DFT results

HSE06 (partly with r2SCAN force constants) + T-matrix and Boltzmann transport gives Zn on C's site in 4H-SiC [P63mc] (4H polytype, hexagonal (h) C site, charge -1, 1 unpaired electron, no free-carrier scattering, 1e20 defects/cm³, averaged over directions) (remark: the same calculation in r2SCAN missed its lab check on dopants that give free carriers; leaves out scattering by the defect's spin or reorientation; rough, as its electronic state depends on the k-points) a κL (300 K, defect mass perturbation only) of 227 W/m-K.